formula, system, theory, remark, result
"Si(100)-(2×1), with one H on each dimer atom", "(cyclopentadienyl)tris(dimethylamido)hafnium adsorbed, 1.18 nm² cell", transition-state theory on ωB97M-V//r²SCAN+rVV10, not checked against measurements, log10 of the rate constant of molecular desorption in s⁻¹ (150 °C) 10.5; log10 of the rate constant of molecular desorption in s⁻¹ (250 °C) 12.2
"amorphous Ta2O5 with 4.7 OH per nm², carrying the product of O-H* + MoO2Cl2 → O-MoO2Cl* + HCl", "H2 adsorbed, 1.27 nm² cell", transition-state theory on optB88-vdW//r²SCAN+rVV10, not checked against measurements; one patch of a glass that a learned potential made; the precursor's own reaction is doubtful; the reference surface relaxed to a lower form; the slab has a lower form, log10 of the rate constant of molecular desorption in s⁻¹ (250 °C) 13.0; log10 of the rate constant of molecular desorption in s⁻¹ (350 °C) 13.0; log10 of the rate constant of molecular desorption in s⁻¹ (450 °C) 12.9
clean (0001) surface of ruthenium, "(1-ethyl-1,4-cyclohexadiene)(ethylbenzene)ruthenium adsorbed on a full inhibitor layer of 3-hexyne (bound by hexyne → C6H9* + ½ H2; 3.2 per nm²), less one molecule per cell,, surface cell area 1.57 nm²", transition-state theory on optB88-vdW//r²SCAN+rVV10, not checked against measurements; with estimated vibrations, log10 of the rate constant of molecular desorption in s⁻¹ (150 °C) 10.2; log10 of the rate constant of molecular desorption in s⁻¹ (250 °C) 11.9; log10 of the rate constant of molecular desorption in s⁻¹ (350 °C) 13.1
"β-Si3N4(0001) surface with OH and NH densities of 6.0 and 6.0 nm⁻², respectively", "tetrakis(dimethylamido)hafnium adsorbed on a full inhibitor layer of (dimethylamino)trimethylsilane (bound by SiMe3(NMe2) + H* → SiC3H9* + C2H7N; 2.0 per nm²), surface cell area 1.50 nm²", transition-state theory on optB88-vdW//r²SCAN+rVV10, not checked against measurements; the slab has a lower form; with estimated vibrations, log10 of the rate constant of molecular desorption in s⁻¹ (150 °C) 11.9
a-HfO2 with a surface OH coverage of 6.7 per nm², "HfCl4 adsorbed on a full inhibitor layer of 2,2,6,6-tetramethyl-3,5-heptanedione (enol) (bound by Hthd + OH* → C11H19O2* + H2O; 1.7 per nm²), surface cell area 1.19 nm²", transition-state theory on HSE06-D3(BJ)//r²SCAN+rVV10, not checked against measurements; one patch of a glass that a learned potential made; with estimated vibrations, log10 of the rate constant of molecular desorption in s⁻¹ (150 °C) 10.7; log10 of the rate constant of molecular desorption in s⁻¹ (250 °C) 11.8; log10 of the rate constant of molecular desorption in s⁻¹ (350 °C) 12.6
clean (111) surface of copper, "H2 adsorbed on a full inhibitor layer of ethanol (bound by EtOH → C2H5O* + ½ H2; 4.7 per nm²), surface cell area 1.48 nm²", transition-state theory on optB88-vdW//r²SCAN+rVV10, r2SCAN+rVV10 missed its lab check on layers' densities and losses, log10 of the rate constant of molecular desorption in s⁻¹ (150 °C) 12.3; log10 of the rate constant of molecular desorption in s⁻¹ (250 °C) 12.2; log10 of the rate constant of molecular desorption in s⁻¹ (350 °C) 12.1; log10 of the rate constant of molecular desorption in s⁻¹ (450 °C) 12.1
clean (110) surface of molybdenum, "bis(tert-butylimido)bis(dimethylamido)molybdenum adsorbed on a full inhibitor layer of butanal (bound by butanal → C4H7O* + ½ H2; 5.9 per nm²), surface cell area 1.54 nm²", transition-state theory on r²SCAN+rVV10, not checked against measurements; with estimated vibrations, log10 of the rate constant of molecular desorption in s⁻¹ (150 °C) 12.7
amorphous SiO2 with 4.1 OH per nm², "tricarbonyl(1,3-cyclohexadiene)ruthenium adsorbed on a full inhibitor layer of butylphosphonic acid (bound by BuPO3H2 + OH* → PC4H10O3* + H2O; 3.4 per nm²), 1.45 nm² cell", transition-state theory on rev-vdW-DF2//r²SCAN+rVV10, not checked against measurements; one patch of a glass that a learned potential made; the slab has a lower form; with estimated vibrations, log10 of the rate constant of molecular desorption in s⁻¹ (150 °C) 12.6
clean (110) surface of tungsten, "Mo(C6H6)2 adsorbed on a full inhibitor layer of acetic acid (bound by AcOH → C2H3O2* + ½ H2; 7.4 per nm²), surface cell area 1.48 nm²", transition-state theory on r²SCAN+rVV10, not checked against measurements; a structure isn't fully relaxed; with estimated vibrations, log10 of the rate constant of molecular desorption in s⁻¹ (150 °C) 12.4
a-Al2O3 with a surface OH coverage of 7.2 per nm², "bis(tert-butylimido)bis(dimethylamido)molybdenum adsorbed on a full inhibitor layer of aniline (bound by aniline + OH* → C6H6N* + H2O; 4.5 per nm²), surface cell area 1.11 nm²", transition-state theory on r²SCAN+rVV10, not checked against measurements; crowded by its periodic images; one patch of a glass that a learned potential made; the slab has a lower form; with estimated vibrations, log10 of the rate constant of molecular desorption in s⁻¹ (150 °C) 11.4
hydroxylated m-ZrO2(-111) slab carrying 4.5 bridging OH per nm², "H2 adsorbed on a full inhibitor layer of butanal (bound by butanal + H* → C4H9O*; 3.0 per nm²), surface cell area 1.33 nm²", transition-state theory on optB88-vdW//r²SCAN+rVV10, r2SCAN+rVV10 missed its lab check on layers' densities and losses; the reference surface relaxed to a lower form, log10 of the rate constant of molecular desorption in s⁻¹ (150 °C) 12.9; log10 of the rate constant of molecular desorption in s⁻¹ (250 °C) 13.0; log10 of the rate constant of molecular desorption in s⁻¹ (350 °C) 13.1; log10 of the rate constant of molecular desorption in s⁻¹ (450 °C) 13.1
clean TiN(100) surface, "(benzene)(1,3-cyclohexadiene)ruthenium adsorbed on a full inhibitor layer of butanethiol (bound by BuSH → C4H9S* + ½ H2; 5.6 per nm²), less one molecule per cell,, surface cell area 1.78 nm²", transition-state theory on optB88-vdW//r²SCAN+rVV10, not checked against measurements; the reference layer relaxed to a lower form; with estimated vibrations, log10 of the rate constant of molecular desorption in s⁻¹ (150 °C) 9.6; log10 of the rate constant of molecular desorption in s⁻¹ (250 °C) 11.2; log10 of the rate constant of molecular desorption in s⁻¹ (350 °C) 12.3
clean (111) surface of iridium, "full inhibitor layer of aniline (bound by aniline → aniline*), in-plane cell area 1.59 nm², areal density of 1.3 molecules/nm²", transition-state theory on r²SCAN+rVV10, this method missed its lab check on layers' densities and losses; one more molecule would fit, log10 of the rate constant of molecular desorption in s⁻¹ (150 °C) -8.1; log10 of the rate constant of molecular desorption in s⁻¹ (250 °C) -2.6; log10 of the rate constant of molecular desorption in s⁻¹ (350 °C) 1.1; log10 of the rate constant of molecular desorption in s⁻¹ (450 °C) 3.7
"Ge(100)-(2×1), with one H on each dimer atom", "SiH3Cl adsorbed, 1.28 nm² cell", transition-state theory on HSE06-D3(BJ)//r²SCAN+rVV10, not checked against measurements, log10 of the rate constant of molecular desorption in s⁻¹ (150 °C) 11.6; log10 of the rate constant of molecular desorption in s⁻¹ (250 °C) 12.3; log10 of the rate constant of molecular desorption in s⁻¹ (350 °C) 12.8; log10 of the rate constant of molecular desorption in s⁻¹ (450 °C) 13.1
"H/Si0.5Ge0.5(100)-(2×1) (two H per dimer, one on each atom)", "tricarbonyl(trimethylenemethane)ruthenium adsorbed, surface cell area 1.22 nm²", transition-state theory on ωB97M-V//r²SCAN+rVV10, not checked against measurements; one random arrangement of the alloy, log10 of the rate constant of molecular desorption in s⁻¹ (150 °C) 11.9; log10 of the rate constant of molecular desorption in s⁻¹ (250 °C) 12.9